Simulation summary

[r2SCAN] HfMg₃Ni₄ (P4/mmm, tetragonal): Fermi-level DOS projected onto Hf 5d orbitals (per eV per Hf atom) = 0.54, Fermi-level DOS projected onto Ni 3d orbitals (per eV per Ni atom) = 0.37
[r2SCAN] ScB12 (Fm-3m): Fermi-level DOS projected onto Sc 3d orbitals (per eV per Sc atom) = 0.31, Fermi-level DOS projected onto B 2p orbitals (per eV per B atom) = 0.056
[r2SCAN] Rh2Pt3Sn (Fddd): Fermi-level DOS projected onto Rh 4d orbitals (per eV per Rh atom) = 1.37, Fermi-level DOS projected onto Pt 5d orbitals (per eV per Pt atom) = 0.74, Fermi-level DOS projected onto Sn 5s orbitals (per eV per Sn atom) = 0.055, Fermi-level DOS projected onto Sn 5p orbitals (per eV per Sn atom) = 0.17
[r2SCAN] AgAlMgPd (F4̄3m, cubic): Fermi-level DOS projected onto Pd 4d orbitals (per eV per Pd atom) = 0.18, Fermi-level DOS projected onto Ag 4d orbitals (per eV per Ag atom) = 0.050, Fermi-level DOS projected onto Al 3p orbitals (per eV per Al atom) = 0.51
[r2SCAN+rVV10] SbSe₆Sn₃ (P2₁/m, monoclinic): Fermi-level DOS projected onto Sn 5s orbitals (per eV per Sn atom) = 0.22, Fermi-level DOS projected onto Sn 5p orbitals (per eV per Sn atom) = 0.072, Fermi-level DOS projected onto Sb 5s orbitals (per eV per Sb atom) = 0.072, Fermi-level DOS projected onto Sb 5p orbitals (per eV per Sb atom) = 0.091, Fermi-level DOS projected onto Se 4p orbitals (per eV per Se atom) = 0.25
[r2SCAN] GePt₂Sr (Pnma, orthorhombic): Fermi-level DOS projected onto Sr 4d orbitals (per eV per Sr atom) = 0.24, Fermi-level DOS projected onto Pt 5d orbitals (per eV per Pt atom) = 0.24, Fermi-level DOS projected onto Ge 4s orbitals (per eV per Ge atom) = 0.035, Fermi-level DOS projected onto Ge 4p orbitals (per eV per Ge atom) = 0.43
[r2SCAN] Cu₂EuGe₂ (I4/mmm, tetragonal): Fermi-level DOS projected onto Eu 5d orbitals (per eV per Eu atom) = 0.36, Fermi-level DOS projected onto Eu 4f orbitals (per eV per Eu atom) = 1.11, Fermi-level DOS projected onto Cu 3d orbitals (per eV per Cu atom) = 0.11, Fermi-level DOS projected onto Ge 4s orbitals (per eV per Ge atom) = 0.038, Fermi-level DOS projected onto Ge 4p orbitals (per eV per Ge atom) = 0.32
[r2SCAN] TlMnZrS3 (Cmcm): Fermi-level DOS projected onto Tl 6s orbitals (per eV per Tl atom) = 0.006, Fermi-level DOS projected onto Tl 6p orbitals (per eV per Tl atom) = 0.083, Fermi-level DOS projected onto Mn 3d orbitals (per eV per Mn atom) = 0.32, Fermi-level DOS projected onto Zr 4d orbitals (per eV per Zr atom) = 0.82, Fermi-level DOS projected onto S 3p orbitals (per eV per S atom) = 0.052